DFT results

Compound  Space group  System  Theory  Result
SnHfFe2  Fm-3m  119Sn nuclear gamma resonance (NGR) spectrum  DFT (r2SCAN)  δ_IS (Sn, rel. to CaSnO3 or SnO2) 1.21 mm/s; Mössbauer quadrupole splitting of tin -0.04 mm/s; electric field gradient V_zz at Sn 0.44 ×10²¹ V/m²; EFG asymmetry parameter η at the Sn site 0.00
Hf6Sn2P  P-62m  -  DFT (r2SCAN)  bulk modulus 134 GPa
BaAgSb  P63/mmc  -  r2SCAN+rVV10  stiffness matrix element C11 106 GPa; stiffness matrix element C12 34.0 GPa; stiffness matrix element C13 24.4 GPa; stiffness matrix element C33 57.4 GPa; stiffness matrix element C44 28.0 GPa
MnCaRb2Cl6  Fm-3m  -  r2SCAN+U+rVV10  atomic volume 27.7 Å³ per atom
Ga2SbTe4  P4/nnc  -  r2SCAN+rVV10  energy spacing of the two uppermost valence bands 0.00 eV
Li2GeBr4  Fdd2  -  r2SCAN+rVV10  magnitude of the Ge quadrupole coupling constant 2.51 MHz; frequency of the uppermost Ge NQR line 0.400 MHz
In9Mg3Ca  C2/m  -  DFT (r2SCAN)  atomic volume 25.4 Å³ per atom
Pt4TiZr2Sb4  I-42m  -  DFT (r2SCAN)  energy spacing of the two uppermost valence bands 0.17 eV
Sc6GeSb2Te3  C2/m  -  DFT (r2SCAN)  plasma frequency 3.32 eV; √⟨v_F²⟩ 5.12 ×10⁵ m/s; ρ_0λ product 23.6 ×10⁻¹⁶ Ω m²; minimum plasma frequency 3.03 eV; maximum Drude plasma frequency 3.58 eV; resistivity–mean free path product along the best axis 21.4 ×10⁻¹⁶ Ω m²
Rh2AlO6  P42/mnm  -  DFT (r2SCAN)  bulk resistivity times mean free path along the axis where the product is largest 49.5 ×10⁻¹⁶ Ω m²
GaIr2LaSi  I4mm  -  DFT (r2SCAN)  ħω_p (intraband, unscreened) 4.38 eV; smallest principal Drude plasma energy ħω_p 3.39 eV; energy of the lowest plasmon mode 14.94 eV; solar absorptance at zero transmittance 48 %; daylight transmittance of a 10 nm film 29 %; spectral extent of optical hyperbolicity 0.00 eV
Sc4NiIr2Zn  R-3m  -  DFT (r2SCAN)  plasma frequency 4.44 eV; √⟨v_F²⟩ 4.59 ×10⁵ m/s; ρ_0λ product 12.1 ×10⁻¹⁶ Ω m²; minimum plasma frequency 4.16 eV; maximum Drude plasma frequency 4.57 eV; resistivity–mean free path product along the best axis 11.6 ×10⁻¹⁶ Ω m²
ZnBaF4  Cmc21  -  r2SCAN + SOC  spin splitting of the valence band 0.00 meV; conduction-band spin splitting 0.00 meV
YAuTe2  Ima2  -  r2SCAN+rVV10  rigidity modulus 28.5 GPa; Young modulus 72.0 GPa; ν 0.26; density ρ 8.19 g cm⁻³; bulk modulus 48.2 GPa; universal anisotropic index 0.96
ZrSrNa2Cl8  P2/m  -  r2SCAN + SOC  spin splitting of the valence band 0.00 meV; valence-band linear Rashba/Dresselhaus spin-splitting coefficient 0.00 eV Å; conduction-band spin splitting 0.00 meV; k-linear conduction-band spin-splitting coefficient 0.00 eV Å
KSb2  C2/m  -  r2SCAN+rVV10  bulk modulus 22 GPa